Calculated properties

crystal  system  theory  remark  result
6.25 cat% La-doped polar orthorhombic HfO2 (Pca21) with charge-compensating vacancies on 1.56% of the oxygen sites and dopants sequentially filling neighboring cation layers perpendicular to the c axis  polar–spacer layer exchange pathway, uniform ferroelectric switching in a Hf30La2O63 supercell at zero stress  LDA  not checked against measurements  energy offset of the reversed-polarization state from the starting state, without dopant migration 16.2 meV per formula unit; ferroelectric polarization Ps along c, half of the total reversal 2P_s 51.8 μC cm⁻²
ferroelectric orthorhombic phase of HfO2 with 25% Zr on cation sites, the dopants filling neighbouring cation layers perpendicular to [100] one after another  polar–spacer layer exchange pathway, uniform ferroelectric switching in a Hf24Zr8O64 supercell at zero stress  r²SCAN  not checked against measurements  energy offset of the reversed-polarization state from the starting state, without dopant migration 0.0 meV per formula unit; ferroelectric polarization Ps along c, half of the total reversal 2P_s 52.2 μC cm⁻²
calcium-doped ZrO2 in the polar Pca2_1 phase, Ca on 3.12% of cation sites with compensating V_O on 1.56% of O sites  ε = +3% (biaxial), (001) film, Zr31CaO63 SQS supercell, uniform P reversal along the tetragonal-mediated path  r2SCAN+rVV10  not checked against measurements; the tetragonal structure is no minimum here, so the path may pass by others  energy offset of the reversed-polarization state from the starting state, without dopant migration 8.5 meV per formula unit; ferroelectric polarization Ps along c, half of the total reversal 2P_s 36.2 μC cm⁻²
polar orthorhombic (Pca21) ZrO2 with Ni on 9.38% of the cation sites and compensating vacancies on 4.69% of the O sites  stress-free, one quasi-random Zr29Ni3O61 cell, uniform polarization reversal through the tetragonal structure  PBEsol  not checked against measurements  energy offset of the reversed-polarization state from the starting state, without dopant migration 9.5 meV per formula unit; ferroelectric polarization Ps along c, half of the total reversal 2P_s 40.4 μC cm⁻²
polar orthorhombic (Pca21) ZrO2 with Ga on 3.12% of the cation sites and Ta on 3.12% of the cation sites  stress-free, one quasi-random Zr30GaTaO64 cell, uniform polarization reversal with the polar and spacer layers swapping roles  r²SCAN  not checked against measurements  energy offset of the reversed-polarization state from the starting state, without dopant migration -1.2 meV per formula unit; ferroelectric polarization Ps along c, half of the total reversal 2P_s 48.6 μC cm⁻²
polar orthorhombic (Pca21) HfO2 with Zr on 25% of the cation sites  zero external stress, one special quasi-random Hf24Zr8O64 cell, domain-wall-free switching with interchange of the spacer and polar layers  PBEsol  not checked against measurements  energy offset of the reversed-polarization state from the starting state, without dopant migration 0.1 meV per formula unit; ferroelectric polarization Ps along c, half of the total reversal 2P_s 54.5 μC cm⁻²
polar orthorhombic (Pca21) HfO2 with Lu on 12.5% of the cation sites and Nb on 12.5% of the cation sites  stress-free, one quasi-random Hf24Lu4Nb4O64 cell, uniform polarization reversal with the polar and spacer layers swapping roles  r²SCAN  not checked against measurements  energy offset of the reversed-polarization state from the starting state, without dopant migration -4.0 meV per formula unit; ferroelectric polarization Ps along c, half of the total reversal 2P_s 51.5 μC cm⁻²
polar orthorhombic (Pca21) Hf0.25Zr0.75O2 with Ge on 6.25% of the cation sites  zero external stress, one special quasi-random Zr23Hf7Ge2O64 cell, domain-wall-free switching with interchange of the spacer and polar layers  PBEsol  not checked against measurements  energy offset of the reversed-polarization state from the starting state, without dopant migration 0.3 meV per formula unit; ferroelectric polarization Ps along c, half of the total reversal 2P_s 45.0 μC cm⁻²
Y,Ta-codoped polar orthorhombic ZrO2 (Pca2₁) with 12.5% Y and 12.5% Ta on the cation sites  zero external stress, one special quasi-random Zr24Y4Ta4O64 cell, domain-wall-free switching with interchange of the spacer and polar layers  LDA  not checked against measurements  energy offset of the reversed-polarization state from the starting state, without dopant migration -5.7 meV per formula unit; ferroelectric polarization Ps along c, half of the total reversal 2P_s 55.4 μC cm⁻²
polar orthorhombic (Pca21) HfO2 with Si on 6.25% of the cation sites  (111) film, -1% biaxial strain, Hf30Si2O64 SQS cell, homogeneous polarization switching with polar and spacer layers interchanged  r2SCAN+rVV10  not checked against measurements  energy offset of the reversed-polarization state from the starting state, without dopant migration 0.0 meV per formula unit; ferroelectric polarization Ps along c, half of the total reversal 2P_s 38.4 μC cm⁻²; out-of-plane spontaneous polarization 22.8 μC cm⁻²
polar orthorhombic (Pca21) Hf0.5Zr0.5O2 with Si on 6.25% of the cation sites  (111) film, 0% biaxial strain, Hf15Zr15Si2O64 SQS cell, homogeneous polarization switching with polar and spacer layers interchanged  LDA  not checked against measurements  energy offset of the reversed-polarization state from the starting state, without dopant migration -2.1 meV per formula unit; ferroelectric polarization Ps along c, half of the total reversal 2P_s 45.3 μC cm⁻²
polar orthorhombic (Pca21) Hf0.5Zr0.5O2 with Ti on 6.25% of the cation sites  (111) film at +2% biaxial strain, one quasi-random Hf15Zr15Ti2O64 cell, uniform polarization reversal with the polar and spacer layers swapping roles  PBEsol  not checked against measurements  energy offset of the reversed-polarization state from the starting state, without dopant migration 0.0 meV per formula unit; ferroelectric polarization Ps along c, half of the total reversal 2P_s 45.7 μC cm⁻²
polar orthorhombic (Pca21) Hf0.5Zr0.5O2 with Al on 6.25% of the cation sites, compensating vacancies on 1.56% of the O sites and uncompensated vacancies on 1.56% of the O sites  stress-free, one quasi-random Hf15Zr15Al2O62 cell, uniform polarization reversal with the polar and spacer layers swapping roles  r²SCAN  not checked against measurements  energy offset of the reversed-polarization state from the starting state, without dopant migration 37.5 meV per formula unit; ferroelectric polarization Ps along c, half of the total reversal 2P_s 46.8 μC cm⁻²
polar orthorhombic (Pca21) Hf0.5Zr0.5O2 with Ge on 6.25% of the cation sites  (111) film, 0% biaxial strain, Hf15Zr15Ge2O64 SQS cell, homogeneous polarization switching with polar and spacer layers interchanged  PBEsol  not checked against measurements  energy offset of the reversed-polarization state from the starting state, without dopant migration -0.1 meV per formula unit; ferroelectric polarization Ps along c, half of the total reversal 2P_s 45.7 μC cm⁻²
iron-doped Hf0.5Zr0.5O2 in the polar Pca2_1 phase, Fe on 6.25% of cation sites with compensating V_O on 1.56% of O sites  zero external stress, one special quasi-random Hf15Zr15Fe2O63 cell, domain-wall-free switching with interchange of the spacer and polar layers  PBEsol  not checked against measurements  energy offset of the reversed-polarization state from the starting state, without dopant migration 13.2 meV per formula unit; ferroelectric polarization Ps along c, half of the total reversal 2P_s 49.4 μC cm⁻²
wurtzite AlN with 50% Cr on the cation sublattice  zero stress, single Al24Cr24N48 SQS, homogeneous polarization switching via the nonpolar h-BN-like phase  LDA  not checked against measurements; a structure wasn't relaxed in its final electronic state; an electronic state is unsure; a structure has almost no gap, so the k-mesh may be too coarse  energy offset of the reversed-polarization state from the starting state, without dopant migration -10.4 meV per formula unit
La,Ta-codoped polar orthorhombic ZrO2 (Pca2₁) with 3.12% La and 3.12% Ta on the cation sites  zero external stress, one special quasi-random Zr30LaTaO64 cell, domain-wall-free switching with interchange of the spacer and polar layers  LDA  not checked against measurements  energy offset of the reversed-polarization state from the starting state, without dopant migration -0.3 meV per formula unit; ferroelectric polarization Ps along c, half of the total reversal 2P_s 55.4 μC cm⁻²
wurtzite Al0.67Sc0.33N in which Mg replaces 12.5% of the cations and 4.17% of the N sites are left vacant for charge compensation  zero stress, single Al26Sc16Mg6N46 SQS, homogeneous polarization switching via the nonpolar h-BN-like phase  r2SCAN+rVV10  not checked against measurements  energy offset of the reversed-polarization state from the starting state, without dopant migration 13.7 meV per formula unit
Sc,Nb-codoped polar orthorhombic ZrO2 (Pca2₁) with 12.5% Sc and 12.5% Nb on the cation sites  zero stress, single Zr24Sc4Nb4O64 SQS, homogeneous polarization switching via the tetragonal phase  LDA  not checked against measurements  energy offset of the reversed-polarization state from the starting state, without dopant migration -0.7 meV per formula unit; ferroelectric polarization Ps along c, half of the total reversal 2P_s 57.9 μC cm⁻²
wurtzite GaN with 8.33% Sb on the cation sublattice  zero stress, single Ga44Sb4N48 SQS, homogeneous polarization switching via the nonpolar h-BN-like phase  r²SCAN  not checked against measurements  energy offset of the reversed-polarization state from the starting state, without dopant migration 5.6 meV per formula unit; ferroelectric polarization Ps along c, half of the total reversal 2P_s 130.6 μC cm⁻²
calcium-doped Hf0.5Zr0.5O2 in the polar Pca2_1 phase, Ca on 3.12% of cation sites with compensating V_O on 1.56% of O sites  zero external stress, one special quasi-random Zr16Hf15CaO63 cell, domain-wall-free switching with interchange of the spacer and polar layers  r2SCAN+rVV10  not checked against measurements  energy offset of the reversed-polarization state from the starting state, without dopant migration 16.9 meV per formula unit; ferroelectric polarization Ps along c, half of the total reversal 2P_s 49.4 μC cm⁻²
Gd,Ta-codoped polar orthorhombic HfO2 (Pca2₁) with 12.5% Gd and 12.5% Ta on the cation sites  zero external stress, one special quasi-random Hf24Gd4Ta4O64 cell, domain-wall-free switching with interchange of the spacer and polar layers  r2SCAN+rVV10  not checked against measurements  energy offset of the reversed-polarization state from the starting state, without dopant migration -9.4 meV per formula unit; ferroelectric polarization Ps along c, half of the total reversal 2P_s 52.6 μC cm⁻²
iron-doped Hf0.5Zr0.5O2 in the polar Pca2_1 phase, Fe on 18.8% of cation sites with compensating V_O on 4.69% of O sites  zero external stress, one special quasi-random Hf13Zr13Fe6O61 cell, domain-wall-free switching with interchange of the spacer and polar layers  PBEsol  not checked against measurements; an electronic state is unsure  energy offset of the reversed-polarization state from the starting state, without dopant migration 37.1 meV per formula unit; ferroelectric polarization Ps along c, half of the total reversal 2P_s 41.5 μC cm⁻²
Nb- and N-doped o-ZrO2 (Pca2₁), Nb on 3.12% of cation sites and N on 1.56% of anion sites  zero external stress, one special quasi-random Zr31NbO63N cell, domain-wall-free switching with interchange of the spacer and polar layers  PBEsol  not checked against measurements  energy offset of the reversed-polarization state from the starting state, without dopant migration 3.1 meV per formula unit; ferroelectric polarization Ps along c, half of the total reversal 2P_s 54.9 μC cm⁻²
Pca2₁ HfO2 with an uncompensated oxygen-vacancy concentration of 1.56% of the O sublattice  (001) film at +2% biaxial strain, Hf32O63 cell, uniform polarization reversal with the polar and spacer layers swapping roles  r2SCAN+rVV10  not checked against measurements  energy offset of the reversed-polarization state from the starting state, without dopant migration 10.1 meV per formula unit; ferroelectric polarization Ps along c, half of the total reversal 2P_s 47.3 μC cm⁻²
(Mg, Ti)-codoped w-AlN with Mg on 25% and Ti on 25% of cation sites  zero stress, single Al24Mg12Ti12N48 SQS, homogeneous polarization switching via the nonpolar h-BN-like phase  r²SCAN  not checked against measurements  energy offset of the reversed-polarization state from the starting state, without dopant migration 10.6 meV per formula unit; ferroelectric polarization Ps along c, half of the total reversal 2P_s 115.4 μC cm⁻²
polar orthorhombic (Pca21) ZrO2 with Ga on 3.12% of the cation sites and F on 1.56% of the anion sites  stress-free, one quasi-random Zr31GaO63F cell, uniform polarization reversal with the polar and spacer layers swapping roles  PBEsol  not checked against measurements  energy offset of the reversed-polarization state from the starting state, without dopant migration 15.7 meV per formula unit; ferroelectric polarization Ps along c, half of the total reversal 2P_s 51.0 μC cm⁻²
Pca21-phase Hf0.5Zr0.5O2 doped with 3.12% Ga and 3.12% Sc (cation-site basis) and containing 1.56% compensating O vacancies (O-site basis)  zero external stress, one special quasi-random Hf15Zr15GaScO63 cell, domain-wall-free switching with interchange of the spacer and polar layers  LDA  not checked against measurements  energy offset of the reversed-polarization state from the starting state, without dopant migration 22.0 meV per formula unit; ferroelectric polarization Ps along c, half of the total reversal 2P_s 51.1 μC cm⁻²
scandium-doped Hf0.5Zr0.5O2 in the polar Pca2_1 phase, Sc on 6.25% of cation sites with compensating V_O on 1.56% of O sites  (001) film, 0% biaxial strain, Hf15Zr15Sc2O63 SQS cell, homogeneous polarization switching with polar and spacer layers interchanged  r²SCAN  not checked against measurements  energy offset of the reversed-polarization state from the starting state, without dopant migration 12.1 meV per formula unit; ferroelectric polarization Ps along c, half of the total reversal 2P_s 48.0 μC cm⁻²
iron-doped HfO2 in the polar Pca2_1 phase, Fe on 6.25% of cation sites with compensating V_O on 1.56% of O sites  zero external stress, one special quasi-random Hf30Fe2O63 cell, domain-wall-free switching with interchange of the spacer and polar layers  PBEsol  not checked against measurements  energy offset of the reversed-polarization state from the starting state, without dopant migration 12.7 meV per formula unit; ferroelectric polarization Ps along c, half of the total reversal 2P_s 50.4 μC cm⁻²
polar orthorhombic HfO2 with both Sn substitution (3.12% of cation sites) and uncompensated O-site vacancies (3.12% of O sites)  zero external stress, one special quasi-random Hf31SnO62 cell, domain-wall-free switching with interchange of the spacer and polar layers  LDA  not checked against measurements  energy offset of the reversed-polarization state from the starting state, without dopant migration 26.5 meV per formula unit; ferroelectric polarization Ps along c, half of the total reversal 2P_s 53.1 μC cm⁻²
polar orthorhombic Hf0.5Zr0.5O2 doped with 6.25% Sc (cation-site basis) with both compensating (1.56%) and uncompensated (3.12%) vacancies on the O sites  zero external stress, one special quasi-random Hf15Zr15Sc2O61 cell, domain-wall-free switching with interchange of the spacer and polar layers  PBEsol  not checked against measurements  energy offset of the reversed-polarization state from the starting state, without dopant migration 20.5 meV per formula unit; ferroelectric polarization Ps along c, half of the total reversal 2P_s 53.4 μC cm⁻²